HSE06 on r2SCAN+rVV10 geometries predicts that zinc and germanium co-doped zinc blende GaN, 8.33 at.% Zn and 8.33 at.% Ge on the cation sublattice (no applied stress, one SQS realization with cell contents Ga40Zn4Ge4N48) (remark: not checked against measurements) has an energy above the wurtzite phase of -2.3 meV per formula unit.

r2SCAN meta-GGA predicts that an Y–F defect pair (Y_Hf–F_O) in ordered Hf0.5Zr0.5O2 (space group Pc) (-2 charge state, polar o-phase, Hf and Zr ordered on alternate (001) planes, O site with O–Zr = 2.04–2.16 Å (×2) and O–Hf = 2.13 Å (×1)) (remark: such values missed their lab check) has an initial-state ΔE_B(O 1s), defective minus perfect crystal, for a single atom 2.2 Å from the defect centre (lower signed value of 2 site types there) of -0.39 eV, an O 1s BE shift vs. defect-free bulk in the initial-state approximation (single atom 2.2 Å from the defect centre, higher-valued of 2 environments at this distance) of -0.24 eV, an initial-state ΔE_B(O 1s), defective minus perfect crystal, for a single atom 2.4 Å from the defect centre (lower signed value of 2 site types there) of -0.65 eV, an O 1s BE shift vs. defect-free bulk in the initial-state approximation (single atom 2.4 Å from the defect centre, higher-valued of 2 environments at this distance) of -0.49 eV, an initial-state O 1s core-level binding energy shift relative to the pristine crystal for an atom 2.6 Å from the defect center of -0.61 eV and an initial-state ΔE_B(O 1s), defective minus perfect crystal, for a single atom 3.2 Å from the defect centre (lower signed value of 2 site types there) of -0.51 eV.

r2SCAN with semicore states predicts that an O atom (bonded to 1 In and 3 Zn at 1.91 to 2.19 Å) in amorphous In-Zn oxide (In:Zn = 1:1) (defect-free, quenched sample 7) (remark: such values missed their lab check; a learned potential made the glass) has a NQCC C_Q for ¹⁷O of -2.66 MHz.

ωB97M-V//r2SCAN+rVV10 predicts that NH2 adsorbed on β-Si3N4(0001) bearing 6.0 Si–H bonds and 6.0 NH groups per nm² (coverage 0.67 per nm², reacted: its N on 1 Si, H came loose from the slab, and in the surface 1 Si-H bond opened) (remark: not checked against measurements; other products may be lower) has an adsorption energy of the reacted state relative to the gas-phase molecule (negative if exothermic) of -0.84 eV.

binary-encounter-Bethe (BEB) theory on G0W0 levels//ωB97X-D3(BJ) gives gaseous GeMe3(OSiMe3) (name: trimethyl(trimethylsiloxy)germane) (remark: not checked against measurements) an electron collisional ionisation rate coefficient in a Maxwellian plasma with kT_e = 2 eV of 5.3e-16 m³/s, an electron collisional ionisation rate coefficient in a Maxwellian plasma with kT_e = 3 eV of 4.9e-15 m³/s, an electron collisional ionisation rate coefficient in a Maxwellian plasma with kT_e = 5 eV of 3.5e-14 m³/s and an electron collisional ionisation rate coefficient in a Maxwellian plasma with kT_e = 10 eV of 1.9e-13 m³/s.

HSE06 hybrid DFT predicts that O interstitial near the HfO2–Si(001) interface (0.7 Å into the Si from interface 1, the upper (001) face of Si against HfO2, bonded to 2 Hf + 1 Si at charge 0, bonded to 3 Hf at charge -2) (remark: one site in one model; its rebonding leaves an atom further out short of a bond; its depth differs with its charge; this method missed its lab check) has a 29Si isotropic hyperfine interaction at the main spin-bearing atom, charge state -1 of -226.5 MHz.

r2SCAN+rVV10 predicts that SrHfO3 perovskite with 2 Bi on Sr sites and 1 strontium vacancy per 8 f.u. (lowest-energy configuration found, zero stress, space group Pm) (remark: not checked against measurements) has a Bi effective coordination number of 5, a largest Bi displacement magnitude u_max from ideal positions of 0.49 angstrom, a mean Hf–X distance (X = bonded atom) of 2.077 angstrom, a minimum bond length around Hf of 2.006 angstrom, a Hf effective coordination number of 5.9 and a largest Hf displacement magnitude u_max from ideal positions of 0.11 angstrom.

r2SCAN meta-GGA gives a S–C defect pair (S_P–C_P) in zincblende InP (defect charge of 0) a net Bader charge of one indium atom located 1.4 Å from the centre of the defect of 0.94 e, an In Bader charge averaged over 2 atoms located 3.0 Å from the center of the defect of 0.90 e, an In Bader charge averaged over 2 atoms located 3.4 Å from the center of the defect of 0.88 e, a P Bader charge averaged over 4 atoms located 3.5 Å from the center of the defect of -0.83 e, a net Bader charge of one indium atom located 4.1 Å from the centre of the defect of 0.89 e and a net Bader charge of one indium atom located 4.5 Å from the centre of the defect of 0.89 e.

ωB97X-D3(BJ) predicts that the ReHF5···Al(CH3)2F product complex formed by gas-phase ligand exchange between ReF6 and AlH(CH3)2 (doublet state) has an entropy minus the summed entropies of the isolated reactants, all at 1 bar and 298 K of -172.3 J/(mol K), a length of the extra fluorine-aluminum bond connecting the two reaction partners of 1.85 angstrom, a F-Al MBO (additional reactant–reactant bond) of 0.53, a sum of Hirshfeld atomic charges Σq over the fragment from reactant 1 of -0.19 e and a fragment spin population of reactant 1 of 1.00.

HSE06 hybrid DFT gives interstitial In near the interface of amorphous Al2O3 on amorphous InGaZn4O7 (4.6 Å into the amorphous Al2O3 from interface 1, bonded to 5 O at charge +3, bonded to 1 Al + 3 O at charge +1) (remark: one site in one model; shallow levels aren't counted; includes a wider rearrangement of the stack) a stable defect charge from VBM to CBM of amorphous InGaZn4O7 of 3 e.

r2SCAN ΔSCF on r2SCAN+rVV10 geometries predicts that a surface Cu atom (bonded to 7 Cu, and to N of the adsorbate; 0.1 Å above the adsorbate-free surface's top heavy atom; one of 3 alike) beside the adsorbed product of the step N2H4 → NHNH2* + H* (N2H4 dissociates at a bond to H) on clean (110) surface of copper (θ = 0.93 nm⁻²) (remark: the product may have lower forms) has a Cu 2p3/2 binding energy (referenced to the Fermi level, calibrated to one measured line) of 932.43 eV, a Cu 2p3/2 CLS relative to the substrate component of -0.37 eV, a Cu 2p3/2 CLS in the initial-state approximation, relative to the substrate peak of -0.55 eV and a final-state component of the Cu 2p3/2 CLS (referenced to the substrate line) of 0.18 eV.

r2SCAN on r2SCAN+rVV10 geometries gives a free-standing (100) film of 6 cation layers cut from non-polar orthorhombic (Pbcn) HfO2 (indexed on a 4.9 × 5.7 × 5.2 Å cell, at -3% biaxial strain, bare) (remark: not checked against measurements; it may have no barrier to the lower form; only metastable) a surface energy σ (mean of both faces, relative to the equally strained crystal) of 2.27 J/m2, an energy above the unstrained bulk P21/c phase of 800.1 meV per cation and an absolute vacuum-level difference between the two surfaces of 0.25 eV.

r2SCAN+rVV10 predicts that a free-standing (101) film of 8 cation layers cut from polar orthorhombic (Pca21) ZrO2 (polar axis c, with 1 HF taken up on each face per 37 Å² cell) (remark: not checked against measurements; it may have no barrier to the lower form; only metastable) has a cation Bader charge averaged over cation layer 7 (layer 1 at the positive polar face) of 2.68 e and a cation Bader charge averaged over cation layer 8 (layer 1 at the positive polar face) of 2.67 e.

DLPNO-CCSD(T)/CBS//B3LYP-D4 plus ωB97M-V/SMD solvation predicts that the aqueous cleavage of the Si-Si bond of Si(OH)3-SiH2BH3⁻ (a cluster model of boron-doped silicon) by water (direct mechanism in pure water, no adduct, 3 extra explicit H2O, alternative to the lowest-energy path found) (remark: this method missed its lab check) has a Δ‡G at 25 °C (greatest increase from the reactants or any preceding local minimum) of 175.6 kJ mol⁻¹.

HSE06 (partly with r2SCAN force constants) + T-matrix and Boltzmann transport gives vanadium on the Ga site in β-Ga2O3 (q = +2 defects on Ga(oct) sites at 1E20/cm³, excl. free-carrier scattering) (remark: the same calculation in r2SCAN missed its lab check on dopants that give free carriers; the change in the bonds probably reaches beyond the atoms calculated) an average phonon-defect relaxation rate 1/τ at 1.5 THz, mass mismatch only of 0.030 ns⁻¹, an average phonon-defect relaxation rate 1/τ at 2 THz, mass mismatch only of 0.11 ns⁻¹, an average phonon-defect relaxation rate 1/τ at 3 THz, mass mismatch only of 0.56 ns⁻¹, an average phonon-defect relaxation rate 1/τ at 4 THz, mass mismatch only of 4.5 ns⁻¹ and an average phonon-defect relaxation rate 1/τ at 6 THz, mass mismatch only of 9.5 ns⁻¹.

transition-state theory on r2SCAN+rVV10 gives the reaction O-H* + SbBr3 → O-SbBr2* + HBr (first ligand exchange) on α-cristobalite SiO2(101) with 4.9 single silanols per nm² (1.63 nm² cell) (remark: this method missed its lab check on barriers; a higher saddle may lie on the way; the products lie above the transition state) a log rate (base 10, s⁻¹ per free site) with the gas at 1 Torr as the initial state, at 100 °C of -0.4, a log rate (base 10, s⁻¹ per free site) with the gas at 1 Torr as the initial state, at 200 °C of -0.3, a log rate (base 10, s⁻¹ per free site) with the gas at 1 Torr as the initial state, at 300 °C of -0.2, a log rate (base 10, s⁻¹ per free site) with the gas at 1 Torr as the initial state, at 400 °C of -0.1, a log10 of the rate coefficient in s⁻¹ for crossing the barrier out of the adsorbed state at 100 °C of 3.4 and a log10 of the rate coefficient in s⁻¹ for crossing the barrier out of the adsorbed state at 200 °C of 5.3.

PBE0-D3(BJ)//ωB97X-D3(BJ) predicts that the gas-phase dissociative electron attachment e⁻ + Nb(O)H(OiPr)2 → NbO(OiPr)2 + H⁻ (remark: not checked against measurements) has a reaction threshold energy from thermochemistry at 0 K of 2.46 eV.

RPBE//rev-vdW-DF2 gives the surface reaction HCOOH_ads → CHOH_ads + O_ads on Mo(110) with 10.7 × 10¹⁴ cm⁻² of preadsorbed CO (periodic surface cell of 1.12 square nanometres) (remark: any barrier to entering the layer is left out) a transition-state level on the energy profile, with the gas-phase reactant as zero of 2.00 eV.

PW6B95-D3(BJ)//ωB97X-D3(BJ) gives the insertion SiH2I2(g) + GeH2(g) → GeH2ISiH2I(g) an enthalpy change of the reaction at 298 K of -180.8 kJ mol⁻¹.

r2SCAN molecular dynamics predicts that the Si recoil in Si2N2O (sinoite structure, c < b < a, PKA with 3 N and 1 O nearest neighbours, 200 atoms at 0 K, launch direction [-0.32 1 -0.84] lying 36° from the nearest bond, closest pass 1.0 Å to the O atom 3.6 Å ahead, a single trajectory at a recoil energy of 61.6 eV) has a PKA displacement at t = 413.66 fs of 4.44 angstrom and a PKA displacement at t = 619.76 fs of 3.62 angstrom.

r2SCAN+rVV10 gives missing O atom near the interface of a GeO2 film on Ge(001) (0.6 Å into the amorphous GeO2 from interface 1, total charge 0, reaction: among the atoms of Ge-Ge + NH3, a step that breaks N-H and forms Ge-H) (remark: one path at one site in one model; a more direct path may be much lower; an end point may not be fully relaxed; the path dips below its start; not checked against measurements) a forward energy barrier of 0.39 eV.

HSE06-D3(BJ)//r2SCAN+rVV10 predicts that the reaction O-H* + O-Sn(NMe2)3* → (O)2Sn(NMe2)2* + HNMe2 (later ligand exchange; following O-H* + Sn(NMe2)4 → O-Sn(NMe2)3* + HNMe2; the grafted Sn is bonded to one O of the surface) on Si(100)-2×1 saturated with coadsorbed OH and H (one pair per dimer, all OH on one side of the row) (computational cell spanning 1.18 nm^2) (remark: r2SCAN+rVV10 missed its lab check on barriers; may be largely strain) has an activation energy of 0.37 eV, a backward activation energy from the adsorbed product complex of 0.51 eV and an overall activation energy (maximum energy increase from any state to any later state, including desorption) of 0.50 eV.

r2SCAN meta-GGA predicts that an In atom (bonded to 7 O; to 6 O without the defect; 2.56 Å from the defect) at interstitial H (charge +1; as a hydroxyl; nearest metals In at 2.5 Å, In at 2.6 Å, Ga at 2.6 Å, In at 3.0 Å and In at 3.3 Å) in amorphous In-Ga oxide (In:Ga = 2:1) (remark: not checked against measurements; a learned potential made the glass; without the cell's charged background, about 0.2 eV higher per unit of positive charge; with the core hole its sign may differ) has an In 1s binding energy shift without final-state effects, relative to the In average in the defect-free film of 0.18 eV and a ΔE_B(In 1s, initial state) with respect to the same site in the defect-free cell of 0.27 eV.

PBEsol ΔSCF on r2SCAN+rVV10 geometries gives a surface O atom (bonded to Ti; accepting an H bond from N, accepting 2 H bonds from O; 0.2 Å below the adsorbate-free surface's top heavy atom) beside reacted SiMe3(NEt2) (turned into C7H20NSi (with H from the slab, with no bond to the surface)) on hydroxylated anatase TiO2(001), with 4.7 terminal OH per nm² (coverage 0.78 per nm²) (remark: its lab check passed, but had no case like this; the real surface's full reconstruction is left out; other products may be lower) an E_B(O 1s) (adsorbate-free surface E_vac = 0, calibrated to one experimental line) of 535.42 eV and an O 1s CLS relative to the substrate component of -0.27 eV.